First-principles data

At the PBE level, FeIrMn₆N₂ (Fm3̄m) (-2.4% biaxial strain in the (001) plane) shows a spin polarisation near the Fermi level of 7.74 %, a highest spin moment of any atom of 2.683 Bohr magnetons and a mean biaxial stress (tension positive) of -17.12 GPa.

At the rev-vdW-DF2 level, MgGe2TiTe5 (P3m1) (+2.25% shear strain between [1-100] and [0001]) shows a ⟨dNN⟩ of 2.807 angstrom, a min. Ge–1NN distance of 2.824 angstrom and a longest Ge–X distance (X = first-shell neighbor) of 3.196 angstrom.

According to TPSS, Hg₃Zn (Pm3̄m) has a density of states within about 0.2 eV of the Fermi energy of 0.336 states/eV per atom and an average Fermi velocity of 12.07 10⁵ m/s.

According to PET-OMat-S (machine-learned potential), Ag₂BaO₂ (I4₁/amd) (-0.5% biaxial strain in the (110) plane) has an atomic volume of 19 A^3/atom.

According to PET-MAD-S 1.6 (machine-learned potential), ScInN2 (Pm) has a compression modulus of 197 GPa.

At the PET-MAD-S 1.6 (machine-learned potential) level, ClHNa₂ (R3̄m) shows a lowest Γ-point phonon frequency excluding acoustic modes (imaginary reported as negative) of 128.3 cm^-1.

At the PET-OMAD-S (machine-learned potential) level, KNbSe₂ (P6₃/mmc) (-3% biaxial strain in the (0001) plane, other dimensions held) (remark: without LO-TO splitting) shows an ω_max(Γ) of 317 cm^-1.

At the PBE0 level, Ge₃Si (P6̄m2) shows a calculated energy band gap of 1.4 eV.